DFT results

| Formula | Space group | Case | Method | Result |
|---|---|---|---|---|
| CsAuF₆ | R3̄ | - | DFT-PBEsol | lowest optical phonon frequency at Γ (imaginary shown as negative) 49.65 cm^-1; mean electronic dielectric constant ε_∞ 2.463; long-wavelength refractive index n_∞ averaged over polarisation directions 1.569; refractive index difference n_e − n_o 0.018 |
| TiPt2In | P4/mmm | - | DFT-HSE06 | lowest optical phonon frequency at Γ (imaginary shown as negative) 79.13 cm^-1 |
| AgSO₄ | I4̄ | - | DFT-PBEsol | density of electronic states g(E) within roughly 0.2 eV on either side of the Fermi level 0.618 states/eV per atom |
| HfVInC | P3̄m1 | - | r2SCAN+D3(BJ) | density of electronic states g(E) within roughly 0.2 eV on either side of the Fermi level 0.532 states/eV per atom |
| Na₂HOCl | P4mm | - | r2SCAN+D3(BJ) | cell volume per atom 14.9 Å³ per atom |
| Ga₄AlSb₅ | Imm2 | sheared by +4.5% between the [001] and [010] axes | MACE-MPA-0 (machine-learned potential) | energy relative to the unstrained structure 6.690 meV/atom; stress in shear 1.591 GPa |
| CsLi₂As | R3̄m | - | DFT-PBEsol | electron effective mass 0.20 mₑ |
| Al₅P₄As | I4̄m2 | - | DFT-r2SCAN | directionally averaged hole effective mass (harmonic mean) 0.382 mₑ |